DFT results

H⁺ + Te + 2e⁻ channel in the electron ionization of gas-phase TeH | r²SCAN-D4//ωB97X-D3(BJ) (remark: not checked against measurements) | thermochemical threshold at 0 K 16.36 eV
amorphous InGaZnO4, O atom (bonded to 1 In, 1 Ga and 1 Zn; 3.37 Å from the defect) at interstitial H (charge -1; as H on metal; nearest metals Zn at 1.6 Å, Ga at 1.9 Å, Zn at 2.7 Å, Zn at 3.0 Å and Zn at 3.6 Å) | LAK on r²SCAN geometries (remark: such values missed their lab check; a learned potential made the glass; usually not the lowest form at this charge) | ¹⁷O quadrupolar coupling constant C_Q 3.84 MHz
NH2O⁻-mediated Si–O bond scission in the SiO2 model cluster Si(OH)F2-OSiH3 in water, 3 further explicit waters, etchant at 1 mol/L, associative path | ωB97M-V/C-PCM//B3LYP-D4 (remark: this method missed its lab check) | Gibbs free energy barrier at 25 °C (largest rise from the reactants or any preceding minimum) 77.1 kJ/mol | log10(k_Eyring/s⁻¹) per bond at 25 °C with 1 mol/L etchant -0.7
adsorbed NH2 on the Ni-terminated (100) surface of δ-Ni2Si (axis setting b < a < c), 1.05 nm² cell | rev-vdW-DF2 (remark: the surface itself rearranges; may be far too high, as forms that rebuild the surface were set aside) | work function of the adsorbate-covered surface at 13.4 per nm² 3.04 eV | mean net charge per adsorbate from Bader analysis, coverage 13.4 per nm² -0.62 e
aqueous half-reaction [CeF(H2O)7]³⁺ + e⁻ ⇌ [CeF(H2O)7]²⁺ | ωB97M-V/SMD//B3LYP-D4 with 12 explicit outer waters (remark: the method's mean absolute error on like measurements is 0.19 V; a structure keeps a stray imaginary mode) | standard reduction potential E° versus the standard hydrogen electrode 1.88 V
AlCl2I adsorbed on Al/Rh-terminated RhAl(110) | optB88-vdW//rev-vdW-DF2 (remark: the same calculation in rev-vdW-DF2 missed its lab check; a pose with a barely broken bond is lower; some starts fell apart, so it may be short-lived) | ΔE_ads (negative for stable adsorption) -2.37 eV | formation energy w.r.t. Al(s) + HCl(g) + HI(g) + H2(g) -5.53 eV
carbon-doped InP (F-43m) with a dopant concentration of 7.3×10²⁰ atoms/cm³ (3.7% of the indium replaced), periodic array of neutral dopants, at the undoped r2SCAN+rVV10 lattice, site symmetry 3m | r2SCAN (remark: not checked against measurements; another form is close in energy, and other methods may prefer it) | mean linear strain ε_lin if the fixed-cell constraint were released -0.614 % | solute lattice expansion coefficient (linear strain per solute number density) -8.45 Å3 | computed Eg(strained) − Eg(unstrained) for the dopant-induced lattice strain alone 0.108 eV
the third transition state in the aqueous cleavage of the Si-Si bond of Si(SiH3)2(OH)-SiH3 (a cluster model of silicon) by F⁻, 6 further explicit waters, etchant at 1 mol/L, associative path; at this point: H transfer | ωB97M-V/SMD//B3LYP-D4 | IAO net charge q(Si) of the central atom 1.10 e | leaving Si atom charge (IAO) -0.09 e
amorphous InGaO_x (In/Ga = 1/1), O atom (bonded to 2 In and 1 Ga; 3.80 Å from the defect) at interstitial H (charge -1; as H on metal; nearest metals Ga at 1.6 Å, Ga at 2.0 Å, Ga at 2.8 Å, In at 3.2 Å and In at 3.2 Å) | HSE06 on r²SCAN geometries (remark: such values missed their lab check; a learned potential made the glass; usually not the lowest form at this charge) | ¹⁷O quadrupolar coupling constant C_Q 5.19 MHz
Sc-doped orthorhombic Pbcn Hf0.5Zr0.5O2 with 6.25% of cation sites doped and charge-compensating O vacancies on 1.56% of O sites, clamped to the polar phase's (001) plane at -2% biaxial strain, in its own lowest orientation, one quasi-random Hf15Zr15Sc2O63 cell | r2SCAN (remark: not checked against measurements) | ΔE relative to the polar Pca2_1 film 33.7 meV per formula unit
the reaction CoCp(CO)2* + O* → CoCp(CO)* + CO2* on Co(0001) | r²SCAN+rVV10//rev-vdW-DF2 (remark: the same calculation in rev-vdW-DF2 missed its lab check; its magnetic state may differ from rev-vdW-DF2's; only an estimate, as no saddle converged; the top lies below the separated reactants or products) | reaction barrier referenced to the separately adsorbed reactants 0.81 eV
IF6 + F⁺ + 2e⁻ channel in the electron ionization of gas-phase IF7 | ωB97M-V//ωB97X-D3(BJ) (remark: not checked against measurements) | thermochemical threshold at 0 K 18.92 eV